Q: What does PBEsol, harmonic give for trigonal SrHgSbH in P3m1, no. 156 (element: Sr)?
A: The single-axis r.m.s. vibration amplitude of strontium at 298 K calculated with the PBEsol functional is 0.138 Å.

Q: What does PBEsol, harmonic give for trigonal SrMgBiH (strontium magnesium bismuth hydride) in P3m1, no. 156 (element: Sr)?
A: The single-axis r.m.s. vibration amplitude of strontium at 298 K calculated with the PBEsol functional is 0.139 Å.